r2SCAN predicts that a Fe-on-Ir substitution (Fe_Ir) in iridium oxide IrO2 (P4_2/mnm, No. 136) (rich limits from the elemental reference phases or the onset of spontaneous vacancy formation, neglecting secondary compound phases) (remark: not checked against measurements) has a solution energy of Fe under Ir-rich conditions, relative to bulk Fe of -1.57 eV and a solution energy of Fe under O-rich conditions, relative to bulk Fe of -4.42 eV.
RPBE on r2SCAN geometries predicts that an extra Sb atom in amorphous W4N (relaxed from the largest voids, mean over sites) (remark: not checked against measurements; a learned potential made the glass) has a dissolution energy relative to bulk Sb of 1.85 eV.
optB86b-vdW on r2SCAN geometries predicts that an In-on-C substitution (In_C) in titanium carbide TiC (Fm-3m, No. 225) (rich limits from the elemental reference phases or the onset of spontaneous vacancy formation, neglecting secondary compound phases) (remark: not checked against measurements) has a solution energy of In under Ti-rich conditions, relative to bulk In of 5.23 eV and a solution energy of In under C-rich conditions, relative to bulk In of 6.09 eV.
RPBE on rescaled r2SCAN geometries gives interstitial B in Au (Fm-3m) (most stable site, B next to 6 Au, B taken from B2H6 with release of H2) (remark: the same calculation in r2SCAN missed its lab check on heats of solution) a solution energy without ZPE correction of 1.90 eV and a solution energy with zero-point vibrational energy (ZPVE) evaluated at the r2SCAN level of 1.56 eV.
PBEsol on r2SCAN geometries predicts that a Zr-on-Ta substitution (Zr_Ta) in tantalum silicide TaSi2 (P6_222, No. 180) (rich limits from the elemental reference phases or the onset of spontaneous vacancy formation, neglecting secondary compound phases) (remark: not checked against measurements) has a solution energy of Zr under Ta-rich conditions, relative to bulk Zr of -0.20 eV and a solution energy of Zr under Si-rich conditions, relative to bulk Zr of -1.94 eV.
optB86b-vdW on r2SCAN geometries predicts that a Cr-on-Au substitution (Cr_Au) in intermetallic AuAl2 (Fm-3m, No. 225) (remark: not checked against measurements) has a Cr impurity formation energy, referenced to bulk Cr and bulk Au of 3.01 eV.
RPBE on r2SCAN geometries predicts that interstitial Li in Ta5N6 (P63/mcm) (remark: not checked against measurements) has a dissolution energy of Li, referenced to bulk Li of -0.77 eV.
PBEsol on r2SCAN geometries predicts that a Sc-on-Pd substitution (Sc_Pd) in palladium silicide Pd2Si (P-62m, No. 189) (energetically preferred site among the inequivalent ones) (remark: not checked against measurements) has a Sc impurity formation energy, referenced to bulk Sc and bulk Pd of -0.77 eV.